According to DFT (LDA), D022 vanadium trialuminide has a lowest q = 0 optical phonon frequency ν_opt (minus sign if imaginary) of 224.0 1/cm.
According to Stillinger-Weber (force field), cadmoselite (cadmium(II) selenide) (+1.5% biaxial strain in (0001), no Poisson relaxation) has a lowest q = 0 optical phonon frequency ν_opt (minus sign if imaginary) of 73.05 1/cm.
According to revPBE, AlAsGaSb (#160) has a lowest q = 0 optical phonon frequency ν_opt (minus sign if imaginary) of 58.45 1/cm.
At the Vashishta (force field) level, wurtzite indium monophosphide (applied [11-20]–[1-100] shear of +4.5%) shows a lowest q = 0 optical phonon frequency ν_opt (minus sign if imaginary) of 68.80 1/cm.